First-principles data

r2SCAN run on NaYTiO4 in Pbcm, #57, (100)-oriented surface, terminated by Na over O finished: tensile surface stress averaged over directions = 0.5 N/m
r2SCAN run on CaCdSn in P-62m, #189, (10-10)-oriented surface, terminated by Ca over Sn finished: tensile surface stress averaged over directions = 0.7 N/m
r2SCAN+rVV10 run on Ge2Se3 in R-3m, #166, (01-15)-oriented surface, terminated by half a layer of Ge2Se over Se finished: tensile surface stress averaged over directions = 0.9 N/m
r2SCAN run on CaPd2F11 in I4/mcm, #140, (100)-oriented surface, terminated by F over 2 F and Pd (remark: The work function lies outside the usual range, so it may be wrong) finished: tensile surface stress averaged over directions = 0.3 N/m
r2SCAN+rVV10 run on InGeTe3 in P-31m, #162, (10-11)-oriented surface, terminated by Te over In finished: tensile surface stress averaged over directions = 0.3 N/m
r2SCAN+rVV10 run on C7H12Li2O11S in P-1, #2, (100)-oriented surface, terminated by half a layer of H over half a layer of H4O4, H, HO, 2 C, half a layer of H and O finished: tensile surface stress averaged over directions = 0.1 N/m
r2SCAN run on BaGdO2 in R-3m, #166, (01-12)-oriented surface, terminated by half a layer of BaGd over O finished: tensile surface stress averaged over directions = 0.3 N/m
r2SCAN run on NiB in Cmcm, (010) surface, ending in Ni over B finished: tensile surface stress averaged over directions = 3.0 N/m
r2SCAN run on Y2CuO4 in Cmce, (100) surface, ending in half a plane of CuO2 over Y finished: tensile surface stress averaged over directions = 0.1 N/m
r2SCAN run on Hf2S in P63/mmc, #194, (10-10)-oriented surface, terminated by half a layer of S over Hf finished: tensile surface stress averaged over directions = 1.0 N/m
r2SCAN run on MnGaSn in I4/mmm, (101) surface, ending in half a plane of Mn over Sn finished: tensile surface stress averaged over directions = 1.2 N/m
r2SCAN run on anglesite (PbSO4) in Pnma, (001) surface, ending in 2 O over S finished: tensile surface stress averaged over directions = -0.1 N/m
r2SCAN run on TaW3 in Fm-3m, (100) surface, ending in half a plane of W over TaW finished: tensile surface stress averaged over directions = 2.9 N/m
r2SCAN run on Cu2ZrTe2S in C2/m, #12, (20-1)-oriented surface, terminated by TeS over Zr finished: tensile surface stress averaged over directions = 0.4 N/m
r2SCAN run on SrCa2In2Ge in Cmcm, (100) surface, ending in SrCa2In2Ge over SrCa2In2Ge finished: tensile surface stress averaged over directions = 0.3 N/m
r2SCAN run on ScIr3B2 in P6/mmm, #191, (10-10)-oriented surface, terminated by half a layer of ScIr over B finished: tensile surface stress averaged over directions = 0.0 N/m
r2SCAN run on YbNi4Au in F-43m, #216, (110)-oriented surface, terminated by half a layer of Ni over YbNi2Au finished: tensile surface stress averaged over directions = 1.5 N/m
r2SCAN run on La3In5 in Cmcm, #63, (110)-oriented surface, terminated by half a layer of In over La finished: tensile surface stress averaged over directions = 0.7 N/m
r2SCAN+rVV10 run on CsCuBr3 in C2221, #20, (110)-oriented surface, terminated by Cs over Br finished: tensile surface stress averaged over directions = -0.1 N/m
r2SCAN run on Ti2(PO4)3 in R-3c, #167, (10-11)-oriented surface, terminated by O (out of TiO) over half a layer of O, P, O, O, Ti (out of TiO) and O finished: tensile surface stress averaged over directions = 1.4 N/m
r2SCAN run on La9Ru4In5 in I4/mmm, #139, (110)-oriented surface, terminated by In over 2 Ru finished: tensile surface stress averaged over directions = 0.6 N/m
r2SCAN+rVV10 run on Sc4GeTe4 in C2/m, #12, (101)-oriented surface, terminated by Sc4GeTe4 over Sc4GeTe4 finished: tensile surface stress averaged over directions = 0.8 N/m
r2SCAN run on CsCl-type YAg, (110)-oriented surface, terminated by YAg over YAg finished: tensile surface stress averaged over directions = 1.0 N/m
r2SCAN+rVV10 run on Ag3BiTe4 in C2/m, (001) surface, ending in half a plane of AgBi over Te finished: tensile surface stress averaged over directions = -0.5 N/m